DFT results

Within r2SCAN, I replacing Te (next to 3 Hg and 1 Mg) in MgHgSeTe (space group R3m, #160) (1 of 8 replaced) is found to have a ΔE$_{sub}$ of 0.10 eV.
Ga replacing Ge (next to 1 Ge and 3 Si) in Ge$_{3}$Si (space group R3m, #160) (1 of 21 replaced) was studied in PBEsol (remark: doubtful), where its ΔE$_{sub}$ equals 0.35 eV.
Within PET-OMat-S (machine-learned potential), a substitutional Ga atom (site 2 of 2) in R8 Ge (space group R$\bar{3}$, #148) (1 of 32 replaced) is found to have a ΔE$_{sub}$ of 0.18 eV.
Within PET-OMat-S (machine-learned potential), Ga replacing Al (site 2 of 2) in In$_{3}$Al$_{2}$PAs$_{4}$ (space group Cm, #8) (1 of 6 replaced) is found to have a ΔE$_{sub}$ of 0.30 eV.
Cl replacing S in Mo$_{2}$SSe$_{3}$ (space group P$\bar{6}$m2, #187) (1 of 6 replaced) was studied in PBE+D3(BJ), where its ΔE$_{sub}$ equals 1.26 eV.
Bi replacing Te (next to 3 Ti) in a sheet of TiPtSe$_{2}$Te$_{2}$ (1 of 8 replaced) was studied in PBE (remark: doubtful: it includes the strain energy of another functional's geometry), where its ΔE$_{sub}$ equals 0.96 eV.
P replacing As in B$_{2}$AlAsSb$_{2}$ (space group P3m1, #156) (1 of 4 replaced) was studied in r2SCAN (remark: doubtful: it includes the strain energy of another functional's geometry), where its ΔE$_{sub}$ equals -0.49 eV.
Bi replacing Te (site 1 of 4) in WMoS$_{2}$Te$_{2}$ (space group P3m1, #156) (1 of 12 replaced) was studied in SevenNet-0+D3(BJ) (machine-learned potential), where its ΔE$_{sub}$ equals 0.76 eV.
Si replacing As in Th$_{4}$AsP$_{3}$ (space group Im$\bar{3}$m, #229) (1 of 4 replaced) was studied in r2SCAN+SOC (remark: doubtful: it includes the strain energy of another functional's geometry), where its ΔE$_{sub}$ equals 1.79 eV.
A phosphorus dopant on an arsenic site in CuAgMg2As2 (space group P-4m2) (1 in 8) was studied in PET-OMat-S (machine-learned potential), where its ΔE$_{sub}$ equals -0.04 eV.
Hf substituting for Zr (site 3 of 3) in Zr5Al2C3 (space group C2/m) (1 in 15) was studied in PBEsol, where its ΔE$_{sub}$ equals -0.03 eV.
Within PBEsol, vanadium replacing Mo in double perovskite Sr$_{2}$ZnMoO$_{6}$ (space group I4/m, #87) (1 of 4 replaced) is found to have a ΔE$_{sub}$ of 0.94 eV.
Within PET-OMat-S (machine-learned potential), Ga substituting for Ti (site 1 of 2) in LaTi2TaO8 (space group I-4m2) (1 in 6) is found to have a ΔE$_{sub}$ of 4.96 eV.
Within PBEsol, Cd replacing Gd in GdBi$_{2}$O$_{4}$I (space group P4/mmm, #123) (1 of 4 replaced) is found to have a ΔE$_{sub}$ of 7.89 eV.
In substituting for Ge (site 2 of 2) in Ge2SbAsTe5 (space group P3m1) (1 in 8) was studied in rev-vdW-DF2 (remark: doubtful), where its ΔE$_{sub}$ equals -0.33 eV.
Sb replacing Mg in magnesium cadmium telluride MgCdTe$_{2}$ (space group P3m1, #156) (1 of 9 replaced) was studied in PBEsol (remark: doubtful), where its ΔE$_{sub}$ equals 3.24 eV.